compound  system  theory  remark  result
isolated slab with 8 metal-atom layers built from bulk P42/nmc HfO2 in the (112) orientation  indexing cell 3.6 Å × 3.6 Å × 5.2 Å, NH3 uptake of 3 per 36 Å² per side  r2SCAN+rVV10  not checked against measurements; the film left that phase as it relaxed, and what it became depends on the search  average q_Bader of surface O bound to 3 cations -1.31 e; mean metal–ligand bond length of surface OH species attached to 1 metal centre 2.05 angstrom; ⟨q_Bader⟩ of μ_1-OH at the surface -0.72 e
unsupported 8-cation-layer (011) slab cleaved from ferroelectric o-Hf0.5Zr0.5O2 (Pca21)  [001] polar axis, Hf and Zr on alternating atomic planes, NH3 adsorbed on both surfaces at 3 per 37 Å² each  r2SCAN+rVV10  not checked against measurements  average Bader charge on O atoms bonded to 3 cations at the positively polarized surface -1.31 e; average length of the bond from OH to its 1 coordinating metal ion at the positive polar termination 2.04 angstrom; mean Bader charge on OH bonded to 1 cation at the positive polar face -0.71 e